Calculated properties

* GeO₄Ti (Cmmm, no. 65): rigid-ion Morse (force field) volume 10 Å³/atom
* Cl₆Cs₄Pb (R-3c, no. 167): DFT-PBE volume 40 Å³/atom